Simulation summary

| Formula | Space group | Case | Method | Cell volume per atom [A^3/atom] |
|---|---|---|---|---|
| Mo2AlN | P6_3/mmc | (11-20) biaxial strain, ε = +1% | DFT (PBEsol) | 12.7 |